At the DFT-r2SCAN level, Be₃P₂ in P4₂/nmc, no. 137 shows a Be phonon band center of 432 cm^-1 and a P phonon band center of 291 cm^-1.
At the DFT-r2SCAN level, MnFe2Sn3 in Cmmm shows a Mn phonon band center of 204 cm^-1, a Fe phonon band center of 192 cm^-1 and a Sn phonon band center of 121 cm^-1.
At the DFT-r2SCAN level, IrEuP in P2₁3, no. 198 shows a Eu phonon band center of 91 cm^-1, an Ir phonon band center of 120 cm^-1 and a P phonon band center of 335 cm^-1.
According to DFT-r2SCAN, ZnMnCr4S8 in F-43m has a Zn phonon band center of 146 cm^-1, a Mn phonon band center of 180 cm^-1, a Cr phonon band center of 238 cm^-1 and a S phonon band center of 274 cm^-1.
According to DFT-r2SCAN, PdYF₆ in P1̄, no. 2 has an Y phonon band center of 180 cm^-1, a Pd phonon band center of 228 cm^-1 and a F phonon band center of 273 cm^-1.
At the DFT-r2SCAN level, Heusler InAg₂Gd shows a Gd phonon band center of 101 cm^-1, an Ag phonon band center of 83 cm^-1 and an In phonon band center of 97 cm^-1.
According to DFT-r2SCAN, CuTh₂P₃O₁₂ in C2/c, no. 15 has a Cu phonon band center of 156 cm^-1, a Th phonon band center of 124 cm^-1, a P phonon band center of 649 cm^-1 and an O phonon band center of 492 cm^-1.
At the DFT-r2SCAN level, ZrCa₂O₄ in Pbam, no. 55 shows a Ca phonon band center of 236 cm^-1, a Zr phonon band center of 219 cm^-1 and an O phonon band center of 402 cm^-1.
At the DFT-r2SCAN level, WCu₂O₅ in C2/m, no. 12 shows a Cu phonon band center of 190 cm^-1, a W phonon band center of 193 cm^-1 and an O phonon band center of 448 cm^-1.
At the DFT-r2SCAN level, ErVO4 in I41/amd shows an Er phonon band center of 133 cm^-1, a V phonon band center of 436 cm^-1 and an O phonon band center of 439 cm^-1.
According to DFT-r2SCAN, BaH₂SiP₄O₁₄ in P1̄, no. 2 has a Ba phonon band center of 85 cm^-1, a H phonon band center of 1534 cm^-1, a Si phonon band center of 510 cm^-1, a P phonon band center of 651 cm^-1 and an O phonon band center of 543 cm^-1.
According to DFT-r2SCAN, TaTi₇N₈ in Fm3̄m, no. 225 has a Ti phonon band center of 238 cm^-1, a Ta phonon band center of 138 cm^-1 and a N phonon band center of 531 cm^-1.
At the r²SCAN+U level, WHfMn₂O₈ in Cmmm, no. 65 shows a Mn phonon band center of 266 cm^-1, a Hf phonon band center of 148 cm^-1, a W phonon band center of 185 cm^-1 and an O phonon band center of 454 cm^-1.
At the DFT-r2SCAN level, Ba10TiRu4O20 in Fmm2 shows a Ba phonon band center of 109 cm^-1, a Ti phonon band center of 290 cm^-1, a Ru phonon band center of 236 cm^-1 and an O phonon band center of 341 cm^-1.
At the r²SCAN+U level, MnSrSeO₆ in P312, no. 149 shows a Sr phonon band center of 132 cm^-1, a Mn phonon band center of 357 cm^-1, a Se phonon band center of 322 cm^-1 and an O phonon band center of 482 cm^-1.
At the DFT-r2SCAN level, TiAs in P6₃/mmc, no. 194 shows a Ti phonon band center of 219 cm^-1 and an As phonon band center of 192 cm^-1.
At the DFT-r2SCAN level, AgCu₇ in P4/mmm, no. 123 shows a Cu phonon band center of 162 cm^-1 and an Ag phonon band center of 139 cm^-1.
At the DFT-r2SCAN level, VNa₃O₃S in R3c, no. 161 shows a Na phonon band center of 173 cm^-1, a V phonon band center of 395 cm^-1, an O phonon band center of 413 cm^-1 and a S phonon band center of 216 cm^-1.
According to DFT-r2SCAN, Nd₄O₄Se₃ in Amm2, no. 38 has a Nd phonon band center of 138 cm^-1, an O phonon band center of 398 cm^-1 and a Se phonon band center of 128 cm^-1.
At the DFT-r2SCAN level, KEuMo2O8 in P-1 shows a K phonon band center of 136 cm^-1, a Eu phonon band center of 124 cm^-1, a Mo phonon band center of 282 cm^-1 and an O phonon band center of 431 cm^-1.
According to DFT-r2SCAN, ZnLa₂BaO₅ in I4/mcm, no. 140 has a Ba phonon band center of 94 cm^-1, a La phonon band center of 139 cm^-1, a Zn phonon band center of 201 cm^-1 and an O phonon band center of 326 cm^-1.
At the r²SCAN+rVV10 level, CdHgTe₂ in Pmn2₁, no. 31 shows a Hg phonon band center of 58 cm^-1, a Cd phonon band center of 94 cm^-1 and a Te phonon band center of 107 cm^-1.
At the DFT-r2SCAN level, CsAlBP₂O₉H in P2₁/c, no. 14 shows a Cs phonon band center of 67 cm^-1, an Al phonon band center of 412 cm^-1, a H phonon band center of 1683 cm^-1, a B phonon band center of 848 cm^-1, a P phonon band center of 664 cm^-1 and an O phonon band center of 551 cm^-1.
According to DFT-r2SCAN, WUB₄ in Cmmm, no. 65 has a U phonon band center of 131 cm^-1, a W phonon band center of 163 cm^-1 and a B phonon band center of 600 cm^-1.
According to r²SCAN+U, γ-LiFeO2 in I41/amd has a Li phonon band center of 367 cm^-1, a Fe phonon band center of 246 cm^-1 and an O phonon band center of 417 cm^-1.
At the DFT-r2SCAN level, ReSc₆O₁₂ in R3̄, no. 148 shows a Sc phonon band center of 272 cm^-1, a Re phonon band center of 191 cm^-1 and an O phonon band center of 435 cm^-1.
At the DFT-r2SCAN level, Ag3SnCl2F6 in C2/m shows an Ag phonon band center of 85 cm^-1, a Sn phonon band center of 207 cm^-1, a Cl phonon band center of 165 cm^-1 and a F phonon band center of 269 cm^-1.
At the DFT-r2SCAN level, AlInP₂ in I4̄2d, no. 122 shows an In phonon band center of 123 cm^-1, an Al phonon band center of 308 cm^-1 and a P phonon band center of 298 cm^-1.
At the DFT-r2SCAN level, WY₂O₆ in P2₁2₁2₁, no. 19 shows an Y phonon band center of 183 cm^-1, a W phonon band center of 192 cm^-1 and an O phonon band center of 445 cm^-1.
At the r²SCAN+rVV10 level, NaMn(SCN)3·3H2O in P-3 shows a Na phonon band center of 191 cm^-1, a Mn phonon band center of 158 cm^-1, a C phonon band center of 750 cm^-1, an O phonon band center of 353 cm^-1, a N phonon band center of 545 cm^-1 and a H phonon band center of 1633 cm^-1.
According to DFT-r2SCAN, MgZnO2 in R-3m has a Mg phonon band center of 340 cm^-1, a Zn phonon band center of 177 cm^-1 and an O phonon band center of 412 cm^-1.
At the r²SCAN+U level, MnZnTeO₆ in P3̄1c, no. 163 shows a Zn phonon band center of 140 cm^-1, a Mn phonon band center of 356 cm^-1, a Te phonon band center of 252 cm^-1 and an O phonon band center of 486 cm^-1.